DFT results

[scalar-relativistic r2SCAN] isolated La⁰–Re⁰ atom pair, spin treatment: unrestricted, state: lowest found: 2M_S at R = 2 Å = 2, 2M_S at R = 2.2 Å = 2
[scalar-relativistic r2SCAN] an isolated pair of neutral Os and Tl atoms, lowest electronic state found, spin-unrestricted: 2M_S at R = 2 Å = 3, 2M_S at R = 2.2 Å = 3, 2M_S at R = 2.4 Å = 3